compound  case  functional  remark  net Nb growth per cycle at 100 °C [atoms/nm²]  net Si growth per cycle at 100 °C [atoms/nm²]
thermal ALD process for NbSi2 with Nb(CH3O)5 as the first precursor and SiH4 as the second reactant on Si-terminated NbSi2(10-12)  doses: 10 Pa for 2 s then 100 Pa for 10 s, with 5 s purges  a mean-field microkinetic model on optB88-vdW//rev-vdW-DF2 (worse than guessing on published processes)  this model missed its lab check; growth from the precursor alone may be false; the model has no sink for the precursor's carbon, so any that stays limits growth; saturation is unsure, as dense layers rebuild the surface; no growth of NbSi2, with solid SiC favoured; that may be false, as this functional puts deposition too far uphill  0.00  0.0052